RPBE predicts that a Sn–N defect pair (Sn_Ge–N_Ge) in Ge (experimental lattice constants, q = 0, C_3v point group) has an average N–Ge bond length (3 bonds of the defect N, 64-site supercell, single k-point) of 2.106 angstrom.